Computed values

Calculations on a film of AuSb2 on Si(111) with r2SCAN yield an interfacial energy σ of 0.55 J/m².